When O-site N near the a-SiO₂/a-InGaZnO₄ interface (site in the amorphous SiO₂ film, 5.5 Å off interface 1, CN = 2 (Si)) is calculated with HSE06 (remark: one site in one model; one charge is only metastable; this method missed its lab check), the trap energy ET − EV for the 0/-1 transition, with respect to the a-InGaZnO₄ valence band is 2.86 eV, the (0/-1) charge transition level below the CBM of amorphous InGaZnO₄ is -0.23 eV, the trap energy ET − EV for the 0/-1 transition, with respect to the a-SiO₂ valence band is 3.60 eV and the (0/-1) charge transition level below the CBM of amorphous SiO₂ is 3.87 eV.

When atomic H adsorbed on Al/Ru-terminated RuAl(110) is calculated with rev-vdW-DF2, the smallest bond length between H of the adsorbate and Ru of the surface is 1.81 Å.

When an In atom (with a share of the trapped electrons; neighbours O at 2.04, 2.17, 2.22 and 2.44 Å; nearest metal Ga at 2.79 Å; 1.78 Å from the defect) at an O vacancy with one H 4.3 Å away (charge -1; as H on metal; the missing O was bonded to 1 In and 2 Ga; the metals nearest to the vacant site are Ga at 1.6 Å, Ga at 1.7 Å, In at 1.8 Å, Ga at 2.7 Å and Ga at 4.2 Å) in amorphous ternary oxide containing indium and gallium in a mole ratio of 1 to 1 is calculated with r²SCAN (remark: not checked against measurements; a learned potential made the glass; metals trap two of the electrons, and in HSE06 such forms are almost never as stable as charge +1; without the cell's charged background, about 0.2 eV higher per unit of positive charge; with the core hole its sign may differ), the ΔEB(In 1s, initial state) with respect to the pristine-film In average is 0.08 eV and the change in the atom's initial-state In 1s binding energy on introducing the defect is 0.09 eV.

We ran HSE06 on tantalum at an interstitial site (Taᵢ) in alpha-aluminium oxide [R-3c, rhombohedral] (charge 0, spin 1/2, about C1 symmetry, nucleus: Al with 5 O at 1.78 to 2.06 Å, 2.31 Å from the atom with the most spin) (remark: the isotropic part lacks core polarization) and found that its smallest-magnitude principal component of A(²⁷Al) is -17.9 MHz, its intermediate-magnitude principal value of the ²⁷Al hyperfine tensor is -20.0 MHz and its largest-magnitude principal component of A(²⁷Al) is -21.2 MHz.

We ran ωB97M-V/SMD//B3LYP-D4 on the transition structure of aqueous-phase Al-N bond cleavage in AlCl₂(H₂O)-NHAl(OH)₂(H₂O), a cluster representing AlN, by OH⁻ (3 further explicit waters, etchant at 1 mol/L, hydrolysis; at this point: Al-N breaks) and found that its Wiberg bond order (WBO) of the aluminum–nitrogen bond to the leaving group is 0.09, its IAO net charge q(Al) of the central atom is 1.21 e and its IAO partial charge of the leaving nitrogen atom is -1.09 e.

We ran ωB97M-V//ωB97X-D3(BJ) on the gas-phase dissociation ScEt2(NH2)⁻ (rearranged) → ScEt2⁻ + NH2 (remark: not checked against measurements) and found that its ΔE of dissociation at 0 K is 3.89 eV.

When an O atom (bonded to 3 In and 1 Ga; 2.56 Å from the defect) at an O vacancy holding one H (charge -1; as H on metal; the missing O was bonded to 1 In and 2 Ga; nearest metals Ga at 1.7 Å, Ga at 1.9 Å, In at 1.9 Å, In at 3.2 Å and In at 3.3 Å) in amorphous ternary oxide containing indium and gallium in a mole ratio of 2 to 1 is calculated with LAK on r2SCAN geometries (remark: such values missed their lab check; a learned potential made the glass; it may ionize in a larger cell; metals trap two of the electrons, and in HSE06 such forms are almost never as stable as charge +1), the nuclear quadrupole coupling constant C_Q of ¹⁷O is 1.81 MHz.

We ran r2SCAN+rVV10 on Ge(111), with one Cl on each top Ge atom, after adsorbing 1.6 Cl per nm² (1.25 nm² cell) (remark: a rebuilt layer, which a real surface needn't reach; from a provisional projection) and found that its avg. ICOHP (Ge–Ge back bonds, intact), before modification, surface Ge binding 1 added Cl is -5.23 eV and its final-state average ICOHP of the unbroken back bonds to Ge of surface Ge atoms having 1 added Cl neighbours is -5.42 eV.

When a neutral S atom on As's site in clean GaAs(001) beta2(2x4) (2.55 nm² simulation cell) is calculated with RPBE//r2SCAN+rVV10 (remark: r2SCAN+rVV10 missed its lab check; includes a rearrangement of the surface; the reference has a trapped carrier, so it depends on that one's depth), the segregation energy from the seventh atomic layer to the third atomic layer (a threefold site next to one anion) (negative if favourable) is -0.62 eV.

We ran r²SCAN on an O vacancy holding one H (charge 0; as H on metal; the missing O was bonded to 2 Ga; nearest metals Ga at 1.7 Å, Ga at 2.1 Å, Ga at 2.7 Å, Zn at 2.8 Å and Zn at 3.1 Å) in amorphous In-Ga-Zn-O (In:Ga:Zn = 1:4:1) (remark: not checked against measurements; a learned potential made the glass; it may ionize in a larger cell; this form is never the stable one in HSE06) and found that its root-mean-square width of the entire electron spin resonance spectrum arising from indium, gallium and hydrogen hyperfine interactions is 70.8 mT, its RMS field spread σB of the whole In, Ga and H EPR hyperfine pattern about its center of gravity (largest single-nucleus contribution excluded) is 36.2 mT and its spin participation ratio (as a fraction of a cell of about 170 atoms) is 0.053.

When oxygen-site sulfur (S(O)) in beta-gallia (oxygen site having 3 gallium neighbours, mean distance 1.91 Å, excess of spin-up over spin-down worth 0 μB at charge +2 and 1 μB at charge +1) is calculated with DD-r2SCAN (remark: a lower electronic state was found; one charge is never the lowest (negative U); one vibration describes it poorly; from an extrapolated curve; such barriers missed their lab check, and real ones can be far lower), the classical e⁻ capture barrier (CCD curve crossing, q_initial = +2) is 0.00 eV and the activation barrier for capture of an electron at charge +2, Marcus model is 0.00 eV.

When the complex formed by indium-site titanium and the oxygen self-interstitial (Ti(In)–Oᵢ) in c-indium sesquioxide (charge +2, spin 1/2, on the In site with 6 O at a mean 2.19 Å, about C1 symmetry, nucleus: In with 6 O at 2.08 to 2.29 Å, 3.21 Å from the atom with the most spin) is calculated with HSE06 (remark: the isotropic part lacks core polarization), the smallest-magnitude principal component of the indium-115 hyperfine interaction is -16.6 MHz, the ¹¹⁵In A-tensor principal component (middle in magnitude) is -16.8 MHz and the ¹¹⁵In HFC tensor principal value of greatest magnitude is -17.7 MHz.

We ran r2SCAN ΔSCF on the complex formed by an arsenic-on-boron antisite and arsenic-site carbon (As(B)–C(As)) in cubic boron monoarsenide (charge -1, atom: As with 1 C at 2.16 Å and 3 As at 2.45 to 2.47 Å, part of the defect) (remark: such values missed their lab check; one k-point can split like atoms by about 0.3 eV) and found that its initial-state contribution to the As 3d core-level shift relative to the perfect crystal is -0.24 eV.

We ran harmonic transition-state theory on RPBE//rev-vdW-DF2 on the elementary step HCHO* → CH₂* + O* over Ru(0001) in the presence of 1.3 adsorbed PhEt molecules per nm² (1.59 nm² cell, PhEt: ethylbenzene) and found that its decadic logarithm of the forward rate coefficient in s⁻¹ at 200 °C is 3.6, its decadic logarithm of the forward rate coefficient in s⁻¹ at 300 °C is 5.3, its decadic logarithm of the forward rate coefficient in s⁻¹ at 400 °C is 6.5 and its base-10 logarithm of the per-site reverse rate constant in s⁻¹ at 300 °C and unit coverages is -4.0.

When carbon at an interstitial site (Cᵢ) in monoclinic hafnium dioxide [P2₁/c, monoclinic] (zero net charge) is calculated with r2SCAN + T-matrix (remark: not checked against measurements; the host's anharmonic force constants fit less well than usual; its structure depends on the supercell's size), the lowest phonon scattering resonance frequency (sharp or broad) from phase-shift analysis is 5.3 THz.

We ran rev-vdW-DF2 on r2SCAN+rVV10 geometries on the reaction Si-O + HCl → Si-Cl + H-O of one molecule with one Si-O bond in a-Zn₂SiO₄ (one reaction site chosen for a low transition state: 1.61 Å bond, attacked Si 4-fold coordinated by O, leaving O linked to 1 Si and 2 Zn, making angles of 100° and 163° with the bond) (remark: the same calculation in r2SCAN+rVV10 missed its lab check on reaction energies; a learned potential made the glass; other bonds change too; the search is unsure in glasses with a metal; the molecule splits at another bond first) and found that its reaction energy relative to the gas-phase molecule and the pristine glass (negative = exothermic) is 0.77 eV.